Calculated properties

[DFT-PBEsol] Si3C2Ge (100) in Pmn21, orthorhombic, 6.2 Å thick film: valence band maximum below the vacuum level = 4.87 eV
[DFT-r2SCAN] TiTcCoSn in F-43m, (110) surface, 8.7 Å film: calculated band gap E_g = 0.00 eV
[BEEF-vdW] Ba7Al10 in R-3m, rhombohedral: density of states N(E) averaged over approximately E_F ± 0.4 eV = 0.492 states/eV per atom
[PET-OMat-S (machine-learned potential)] Cs2NaVI6 in P-3m1, trigonal, neutral interstitial Ar (Ar_i), 30-atom supercell, elemental reference states: formation energy = 0.47 eV
[DFT-HSE06] Ta4W3Mo4 in C2/m, (110) surface, 8.9 Å film: density of states N(E) averaged over approximately E_F ± 0.2 eV = 0.622 states/eV per atom
[DFT-PBEsol] IrCu3 in P63/mmc, (10-10) surface, 13.4 Å film: work function Φ = 5.23 eV
[r²SCAN+rVV10] MnVSb2O8 (100) in Cmmm, orthorhombic, 9.7 Å thick film (remark: doubtful: it includes the strain energy of another functional's geometry): specific surface energy = 1.26 J/m2
[PET-OMAD-S+D3(BJ) (machine-learned potential)] Ga5Al2As2Sb5 in P1, triclinic, neutral Al monovacancy (V_Al) (next to 4 Sb), 28-atom supercell, elemental reference states: formation energy = 1.78 eV
[DFT-HSE06] Ga4SiO8 in C2/m, monoclinic: E_f = -2.12 eV atom⁻¹
[DFT-r2SCAN] La3YNi14 in R3m: total magnetic moment per atom = 0.16 μB per atom
[DFT (LDA)] HfCoSi in Pnma, (001) surface, 10.5 Å film: work function Φ = 3.91 eV
[DFT-PBEsol] Sr2ZrSnO6 in P21/c, monoclinic: lowest optical phonon frequency at Γ (imaginary shown as negative) = 93.08 cm⁻¹
[DFT-HSE06] MgLa2Pt2Al3 in Cm, monoclinic (remark: doubtful: it includes the strain energy of another functional's geometry): E_f = -0.98 eV atom⁻¹
[r²SCAN+rVV10] InGaPAs in P2221, orthorhombic, Se substituting for As (Se_As), site fraction 1/8: ΔE_sub = 0.43 eV
[MS-B86bl] In2AsSb (110) in I-42d, tetragonal, 6.7 Å thick film: valence band maximum below the vacuum level = 4.67 eV
[DFT-PBEsol] Heusler HfCu2Al, Au substituting for Cu (Au_Cu), site fraction 1/16: density of states N(E) averaged over approximately E_F ± 0.4 eV = 0.295 states/eV per atom
[EAM (force field)] Cu4Al (001) in P21/m, monoclinic, 12.7 Å thick film: specific surface energy = 1.50 J/m2
[DFT (LDA)] ZrNi2Si in P63/mmc (remark: doubtful: it includes the strain energy of another functional's geometry): E_f = -0.77 eV atom⁻¹
[DFT-HSE06] Sc4GaGeC2 in P-6m2, hexagonal: density of states N(E) averaged over approximately E_F ± 0.2 eV = 0.205 states/eV per atom
[WC] Sc2NbB6 in P6/mmm, hexagonal: density of states N(E) averaged over approximately E_F ± 0.4 eV = 0.182 states/eV per atom
[DFT-r2SCAN] Ti in P6/mmm, (10-11) surface, 6.8 Å film: specific surface energy = 2.21 J/m2; vs expt.: Ti (phase not stated): mean surface energy = 1.7 J/m² (high temperature, printed temperature unit doubtful)
[DFT-HSE06] barium nitride hydride (Ba2NH) in P-3m1, trigonal: calculated band gap E_g = 2.35 eV
[HISS] Ba2Y2Ge2O (100) in I4/mmm, tetragonal, 4.6 Å thick film: conduction band minimum below the vacuum level = 1.74 eV
[DFT-PBEsol] Hf2Ta2S4Te3Se, 2D sheet: density of states N(E) averaged over approximately E_F ± 0.4 eV = 0.412 states/eV per atom, enthalpy of mixing from the two-dimensional end members HfTaS2Se2 and HfTaS2Te2 of the same structure type = 1.710 meV/atom
[HSE03] VMoRu in P4/nmm, tetragonal: density of states N(E) averaged over approximately E_F ± 0.4 eV = 0.550 states/eV per atom
[DFT-PBEsol] α-nickel molybdate, H substituting for O (H_O) (site 5 of 5), site fraction 1/16: ΔE_sub = 3.39 eV
[DFT-r2SCAN] Sc4TiIn5 in P4/mmm, (110) surface, 6.6 Å film: density of states N(E) averaged over approximately E_F ± 0.2 eV = 0.830 states/eV per atom, spin polarization near E_F = -15.79 %, maximum spin magnetic moment on a single atom = 1.411 Bohr magnetons
[DFT-HSE06] Ag2PbSnCl6 in R3, rhombohedral, Zn substituting for Ag (Zn_Ag) (site 2 of 2), x_Zn = 25% (remark: doubtful): total spin magnetic moment of the cell = 0.500 Bohr magnetons, maximum spin magnetic moment on a single atom = 0.071 Bohr magnetons
[DFT-r2SCAN] TaMoN (110) in P4/nmm, tetragonal, 10.8 Å thick film: ⟨d_NN⟩ = 2.155 Å, vertical distance between the film's topmost and bottommost nuclei = 8.907 Å, closest atom–atom distance = 2.072 Å
[SCAN+rVV10] YCr2O6 in P-31m, trigonal, Mn substituting for Cr (Mn_Cr), site fraction 1/6 (remark: doubtful: it includes the strain energy of another functional's geometry): ΔE_sub = -0.01 eV
[DFT (LDA)] HgZnS2 in R3m, (11-20) surface, 4.0 Å film: valence band maximum below the vacuum level = 6.14 eV
[DFT-PBEsol] IrZn8 (100) in I4/mmm, tetragonal, 12.2 Å thick film: specific surface energy = 1.09 J/m2